Simulation summary

According to r²SCAN+rVV10, the (201) surface of Be4Ga4SbAs3Te4 (P2221) has a surface energy per unit area of 0.71 J m-2.